{"compound": "an O vacancy with added N near the interface of SiO2 on the polar faces of 4H-SiC", "system": "0.9 Å into the amorphous SiO2 from interface 1, the Si face, (0001), of 4H-SiC against SiO2", "method": "hybrid DFT (HSE06)", "remark": "one site in one model; one charge is only metastable; its rebonding leaves an atom further out short of a bond; this method missed its lab check", "transition level above valence band of 4H-SiC (+2/+1) [eV]": -0.31, "transition level above valence band of 4H-SiC (+1/0) [eV]": -0.04}